| Formula | Functional | d_TS(O-H), breaking bond [Å] | d(H–Cl) at the transition state for the incipient bond [Å] | Absolute value of the transition-state imaginary frequency, frozen slab [cm^-1] | Bader charge on the adsorbate in the transition state (net) [e] | Zero-point energy correction to the forward activation energy [eV] |
|---|---|---|---|---|---|---|
| H2O* + Cl* → HCl* + OH* step on Al-terminated ZrAl3(110) with the D0₂₃ structure | rev-vdW-DF2 | 1.35 | 1.49 | 378 | -0.95 | -0.13 |